## *Al(CH₃CH(CH₂)CH₃)2(Me-amd) → *Al(CH₃CH(CH₂)CH₃)2 + *Me-amd over CoAl(110) (Al/Co-terminated), Me-amd: N,N'-dimethylacetamidinate
harmonic transition-state theory on RPBE//rev-vdW-DF2 results
remark: the program warned about an electronic state; the reactant is unbound in this method, so this means little
log10 of the forward rate constant in s⁻¹ at 200 °C: 11.6
log10 of the forward rate constant in s⁻¹ at 300 °C: 11.9
log10 of the forward rate constant in s⁻¹ at 400 °C: 12.0

## surface reaction Ta(CH₃)₃Cl(ads) + Al(CH₃)₂Cl₂(ads) → Ta(CH₃)₄Cl(ads) + Al(CH₃)Cl₂(ads) on Al-terminated Al₃Ta(110)
harmonic transition-state theory on rev-vdW-DF2 results
remark: this method missed its lab check on barriers; the saddle is only one stage's, and another may be higher; DFT didn't follow the whole path
base-10 logarithm of the per-site forward rate constant in s⁻¹ at 200 °C and unit coverages: -9.5
base-10 logarithm of the per-site forward rate constant in s⁻¹ at 300 °C and unit coverages: -5.9
base-10 logarithm of the per-site forward rate constant in s⁻¹ at 400 °C and unit coverages: -3.4
300 °C reverse rate constant per site at unit coverages, log10(k/s⁻¹): 0.1

## CCHCHCHCO* dissociation into CHCHCHC* and CO* on Rh(211)
harmonic transition-state theory on RPBE//rev-vdW-DF2 results
log10 of the forward rate constant in s⁻¹ at 200 °C: 10.2
log10 of the forward rate constant in s⁻¹ at 300 °C: 10.9
log10 of the forward rate constant in s⁻¹ at 400 °C: 11.4
300 °C reverse rate constant per site at unit coverages, log10(k/s⁻¹): 1.9

## CHC(ads) → C2(ads) + H(ads) on Si-terminated RhSi(011) (MnP type, axes b < a < c)
harmonic transition-state theory on optB88-vdW//rev-vdW-DF2 results
remark: the same calculation in rev-vdW-DF2 missed its lab check on barriers
log10 of the forward rate constant in s⁻¹ at 200 °C: -4.5
log10 of the forward rate constant in s⁻¹ at 300 °C: -1.4
log10 of the forward rate constant in s⁻¹ at 400 °C: 0.9
300 °C reverse rate constant per site at unit coverages, log10(k/s⁻¹): 4.4